r2SCAN run on rearranged form of amorphous HfO2 with F, then modified (O replaced by 2 F: 3.3 per nm²), recoil ejection of HfF from the surface, outward normal recoil direction for the entire HfF unit, held by 1 Hf-O and 5 Hf-F bonds to the surface, Hf 2.21 Å below the uppermost atom, 1.19 nm² slab at 0 K (remark: a learned potential made the glass) finished: mean partial charge from Bader analysis on the oxygen attached to it before momentum transfer = -1.28 e